Calculations on CHNH(ads) on RuAl(110) with Al/Ru termination with RPBE//rev-vdW-DF2 (remark: the same calculation in rev-vdW-DF2 missed its lab check) yield a formation energy taking CH4(g), NH3(g) and H2(g) as reference states of 1.44 eV.
With r2SCAN meta-GGA, we obtain for diamond (Fd-3m) with Sb on 1.56% of the C sites (2.8×10²¹ cm⁻³) (periodic array of neutral dopants, at the undoped r2SCAN lattice, site symmetry -43m) (remark: not checked against measurements) an average Sb nearest-neighbor distance of 1.872 angstrom, a shift of Sb away from its nominal lattice site of 0.00 angstrom and a ⟨d_NN⟩ of the replaced atom in the pure host of 1.541 angstrom.
With rev-vdW-DF2//r2SCAN+rVV10, we obtain for the removal of one surface atom as CBr4(g) on initially bare 4H-SiC(11-20) after adsorption of 7.5 Br per nm² (periodic surface cell, 1.07 nm² in area) (remark: not checked against measurements; an upper bound) a minimum removal energy over the sites sampled, any ligands coming from the surface of 6.89 eV.
With LAK on r2SCAN geometries, we obtain for an In atom (bonded to 5 O at 2.04 to 2.36 Å) in amorphous In-Ga-Zn-O (In:Ga:Zn = 5:1:3) (pristine, quenched model 6) (remark: such values missed their lab check, which had only other elements; a learned potential made the glass) a ¹¹⁵In quadrupolar coupling constant C_Q of -171 MHz.
With ωB97X-D3(BJ), we obtain for gaseous Pt(vtms)(CO)2⁺ (doublet, cation of: dicarbonyl(vinyltrimethylsilane)platinum) a vibrational zero-point energy of 4.677 eV.
Calculations on Si2H6 adsorbed on the Si-terminated HfSi(210) surface (b < c < a) with r2SCAN+rVV10//rev-vdW-DF2 (remark: the same calculation in rev-vdW-DF2 missed its lab check; an adsorbate has partly split) yield a chemisorption or physisorption energy (negative if bound) of -2.17 eV and a formation energy relative to SiH4(g) and H2(g) of -2.05 eV.
With r2SCAN meta-GGA, we obtain for Fd-3m diamond doped to a level of 1.4×10²¹/cm³ by replacing 0.781% of its C with Sn (neutral dopant in a -43m configuration, repeated periodically, cell clamped at the dopant-free r2SCAN lattice) (remark: not checked against measurements) an average Sn nearest-neighbor distance of 1.872 angstrom, a shift of Sn away from its nominal lattice site of 0.00 angstrom and a ⟨d_NN⟩ of the replaced atom in the pure host of 1.541 angstrom.
With r2SCAN+rVV10, we obtain for ZrO2, tetragonal, S.G. P42/nmc (coherent with the (101) plane of the polar phase at -2% biaxial strain, in its own most stable orientation) (remark: this method missed its lab check) an energy relative to the polar orthorhombic Pca2_1 film of 25.8 meV per formula unit.